DFT results

## substrate-free Hf0.5Zr0.5O2 film with a thickness of 12 cation layers, cut parallel to the (101) plane of the polar Pca21 crystal, P ∥ c, alternating Hf/Zr planes, 1 × (OH⁻ on the P+ face, H⁺ on the P− face) adsorbed per 37 Å²
r2SCAN+rVV10 results
remark: not checked against measurements
mean bond length in cation layer 1 (counted from the polarization's positive face): 2.075 Å
mean bond length in cation layer 2 (counted from the polarization's positive face): 2.169 Å
mean bond length in cation layer 3 (counted from the polarization's positive face): 2.152 Å
mean bond length in cation layer 4 (counted from the polarization's positive face): 2.142 Å
mean bond length in cation layer 5 (counted from the polarization's positive face): 2.141 Å
mean bond length in cation layer 6 (counted from the polarization's positive face): 2.140 Å

## isolated slab with 6 metal-atom layers built from bulk P42/nmc HfO2 in the (110) orientation, 1 adsorbed H2O per face per 26 Å² surface unit cell, indices based on a 3.6 × 3.6 × 5.2 Å unit cell
r2SCAN+rVV10 results
remark: not checked against measurements; it may have no barrier to the lower form; sensitive to the arrangement of H; only metastable
mean bond length in cation layer 1 (counted from the face with the higher vacuum level): 2.115 Å
mean bond length in cation layer 2 (counted from the face with the higher vacuum level): 2.162 Å
mean bond length in cation layer 3 (counted from the face with the higher vacuum level): 2.138 Å
mean bond length in cation layer 4 (counted from the face with the higher vacuum level): 2.134 Å
mean bond length in cation layer 5 (counted from the face with the higher vacuum level): 2.151 Å
mean bond length in cation layer 6 (counted from the face with the higher vacuum level): 2.110 Å

## isolated slab with 8 metal-atom layers built from bulk P21/c ZrO2 in the (101) orientation, unpassivated
r2SCAN+rVV10 results
remark: not checked against measurements
mean bond length in cation layer 1 (counted from the surface, mean of both faces): 2.036 Å
mean bond length in cation layer 2 (counted from the surface, mean of both faces): 2.125 Å
mean bond length in cation layer 3 (counted from the surface, mean of both faces): 2.140 Å
mean bond length in cation layer 4 (counted from the surface, mean of both faces): 2.141 Å

## 3-cation-layer free-standing (0001) slab of hexagonal wurtzite AlN (P63mc), 2×2 cell, with 1 × (N³⁻ added on the positive face and N³⁻ taken off on the negative face) per 33 Å² cell
r2SCAN+rVV10 results
remark: not checked against measurements
mean bond length in cation layer 1 (counted from the polarization's positive face): 1.898 Å
mean bond length in cation layer 2 (counted from the polarization's positive face): 1.884 Å
mean bond length in cation layer 3 (counted from the polarization's positive face): 1.818 Å